Calculated properties

the gas-phase dissociative electron attachment e⁻ + ZnHEt → ZnEt + H⁻ by r2SCAN-D4//ωB97X-D3(BJ) (remark: not checked against measurements) → thermochemical threshold Eth(0 K) 2.54 eV
rutile GeO2, nitrogen-vacancy pair (N_{O}–V_{O}), minimum-energy configuration at every charge state by HSE06 (remark: not checked against measurements) → E(2+/+) - E_VBM 1.27 eV, shift per unit pressure of the (+2/+1) defect level measured from the valence band edge, ET − EV -7 meV/GPa, ∂(E_CBM − ε(+2/+1))/∂P 59 meV/GPa
Ti(NMe2)4 adsorbed on bare Co(0001), coverage 0.68 per nm², intact by vdW-DF2 (remark: the same calculation in r2SCAN+rVV10 missed its lab check) → energy of adsorption, negative when adsorption is favorable -0.71 eV
polar Pca2₁ phase of ZrO2 with 3.12 cat.% Sr and compensating vacancies on 1.56% of O sites, zero pressure, single Zr31SrO63 SQS realization, uniform (no nucleation or domain walls) switching via Pbcm with through-plane O displacement past the cations by HSE06 on r2SCAN+rVV10 geometries → theoretical electronic band gap (at the transition state) 4.82 eV
wurtzite GaN, germanium-vacancy pair (Ge_{Ga}–V_{Ga}), minimum-energy configuration at every charge state by HSE06 (remark: its two charges lie on unlike sites or axes; not checked against measurements) → ε(0/-1) − E_VBM at ΔV/V = -1.5% (hydrostatic) 1.508 eV, ε(0/-1) − E_VBM at ΔV/V = +1.5% (hydrostatic) 1.513 eV, CTL (0/-1) referenced to the valence band edge, -2% in-plane biaxial strain on (001) 1.479 eV, CTL (0/-1) referenced to the valence band edge, +2% in-plane biaxial strain on (001) 1.410 eV, ε(0/-1) − E_VBM for the lowest-energy orientation under [100] uniaxial stress at -1% strain 1.490 eV, ε(0/-1) − E_VBM for the lowest-energy orientation under [100] uniaxial stress at +1% strain 1.490 eV
gas-phase dissociative attachment (e + W(CO)5(PH3) → CO + W(CO)4(PH3)⁻) by B2GP-PLYP-D3(BJ)//ωB97X-D3(BJ) (remark: not checked against measurements) → thermochemical threshold Eth(0 K) 0.35 eV
amorphous indium gallium zinc oxide with an atomic ratio of In:Ga:Zn = 1:3:6, Ga atom (with a share of the trapped electrons; neighbours O at 1.85, 1.94 and 1.97 Å; nearest metal Ga at 2.58 Å; 1.32 Å from the defect) at an O vacancy (charge 0; the missing O was bonded to 2 Ga and 1 Zn; nearest metals Ga at 1.3 Å, Ga at 1.3 Å, Zn at 3.0 Å, Zn at 3.0 Å and Zn at 3.5 Å) by r²SCAN (remark: not checked against measurements; a learned potential made the glass; includes a lasting rearrangement of the glass; with the core hole its sign may differ) → initial-state chemical shift of the Ga 1s binding energy from its mean in the defect-free film 0.04 eV, initial-state Ga 1s core-level shift (CLS) from the same atom's binding energy in the pristine structure 0.13 eV
one Pt atom filling a single Cu vacancy 1.0 Å beneath the Al-terminated (001) facet of CuAl2 (θ) by RPBE on rescaled rev-vdW-DF2 geometries (remark: the same calculation in rev-vdW-DF2 missed its lab check on pure metals) → substitution energy E_sub (Pt on the Cu site, elemental solid reference states) -2.08 eV, solute segregation energy (zero at the corresponding site 3.5 Å deep, negative where this site is more stable) -0.22 eV